When the complex of off-centre F_Mo with one N interstitial in cubic Mo in Im-3m (pair at 2.66 Å in a cell of 108 lattice sites, no bridging host atoms, 4 Mo in the first shell of F, 5 in that of N) is calculated with RPBE on rescaled r²SCAN geometries (remark: not checked against measurements; may include binding to the vacancy beside F; the interaction reaches far, so further shells and periodic images may matter), the binding energy Eb (positive values indicate an attractive interaction) is 0.763 eV.